CH3Cl(a) → CH3(a) + Cl(a) on the Al-terminated (100) face of RuAl; optB88-vdW//rev-vdW-DF2 (remark: not checked against measurements); reaction energy relative to isolated adsorbed species, without coadsorbate interactions -2.43 eV
Si–C bond cleavage by aqueous HF2⁻ in the low-k organosilicate cluster model Si(OH)F2-CH3, 3 added explicit waters, c(etchant) = 1 mol/L, along the associative path; ωB97M-V/SMD//B3LYP-D4 (remark: this method missed its lab check); Gibbs free energy of the reactant complex relative to the separated reactants at 25 °C 21.6 kJ mol⁻¹; ΔG‡(TS1) vs. separated reactants (Si–F formation, 25 °C) 29.7 kJ mol⁻¹; relative Gibbs energy of intermediate 1 (adduct, 25 °C, separated reactants = 0) 15.2 kJ mol⁻¹; Gibbs free energy of TS2 (Si–F bond formation with H transfer) relative to the separated reactants at 25 °C 71.0 kJ mol⁻¹; Gibbs energy ΔG of the 2nd intermediate (addition complex) relative to the infinitely separated reactants at 25 °C 67.2 kJ mol⁻¹; free energy of the third transition state (3 hydrogen transfers) relative to the isolated reactants at 25 °C 74.6 kJ mol⁻¹
gaseous AlFI2⁺, doublet, cation of: fluorodiiodoaluminium; ωB97X-D3(BJ); charge on the Al atom from Hirshfeld population analysis (HPA) 0.69 e; charge on the F atom from Hirshfeld population analysis (HPA) -0.24 e; Hirshfeld (stockholder) charge of each I atom 0.27 e; net Hirshfeld spin population at the Al site 0.01; net Hirshfeld spin population at the F site 0.00; Hirshfeld N_α − N_β for each I atom 0.50
GeP3 (R-3m), r2SCAN structure; HSE06 + Boltzmann transport with a constant mean free path (remark: the same calculation in r2SCAN missed its lab check); n_H(295 K) from the magnitude of the mean Hall coefficient 2.76 ×10²² cm⁻³; ratio of Hall mobility to mean free path (in nm) at 295 K 1.02 cm²/Vs
oxygen–sulfur neutral-atom pair in isolation, for the lowest-energy unrestricted determinant found; scalar-relativistic r2SCAN; spin-squared expectation value ⟨S²⟩ at 0.8 Å 2.01; spin-squared expectation value ⟨S²⟩ at 0.9 Å 2.00; spin-squared expectation value ⟨S²⟩ at 1 Å 2.01; spin-squared expectation value ⟨S²⟩ at 1.1 Å 2.01; spin-squared expectation value ⟨S²⟩ at 1.2 Å 2.01; spin-squared expectation value ⟨S²⟩ at 1.3 Å 2.01
monoclinic HfO2, In substitutional on Hf paired with a C substitutional on O, charge +3, at a 3-fold site of O, C1 symmetry, local vibrational mode: the 2nd highest of 3; DFT-r2SCAN (remark: its lab check passed, but had no case like this; the structure may be metastable in r2SCAN); harmonic wavenumber 954 1/cm; vibrational frequency in the harmonic approximation with the defect's C labelled as ¹³C rather than ¹²C 929 1/cm
alpha-quartz SiO2 (P3_221), Si monovacancy paired with a F substitutional on O, charge 0, spin 1/2, about C1 symmetry, nucleus: Si with 4 O at 1.61 to 1.62 Å, 3.29 Å from the atom with the most spin; DD-PBE0 on HSE06 geometries; Voronoi atomic spin population ρ -0.001 electrons
amorphous ternary oxide containing indium and zinc in a mole ratio of 1 to 3, O atom (bonded to 1 In and 3 Zn; 3.21 Å from the defect) at an O vacancy holding two H (charge 0; as two H on metals; the missing O was bonded to 2 In and 2 Zn; nearest metals Zn at 1.9 Å, Zn at 2.3 Å, In at 2.4 Å, In at 2.6 Å and Zn at 2.7 Å); DFT-r2SCAN (remark: not checked against measurements; a learned potential made the glass; includes a lasting rearrangement of the glass; with the core hole its sign may differ); initial-state oxygen 1s core-electron binding energy minus its mean value in the film without defects 0.06 eV; initial-state chemical shift of the O 1s XPS binding energy from the same atom's defect-free value -0.05 eV